DFT results

MgHfTi (P4/nmm) / r²SCAN / atomic volume: 20.7 Å³/atom